1. rock salt HfC (space group Fm-3m, no. 225): the RPA on the bulk modulus (on r2SCAN's orbitals) bulk modulus in the random-phase approximation 244 GPa [expt.: bulk modulus 241 GPa (298 K)]
2. Bi1 Na1 (space group P4/mmm, no. 123): the RPA on the bulk modulus (on PBEsol's orbitals) bulk modulus in the random-phase approximation 34 GPa
3. Hf1 Si2 Ta3 (space group Fmm2, no. 42): the RPA on the bulk modulus (on r2SCAN's orbitals) bulk modulus in the random-phase approximation 205 GPa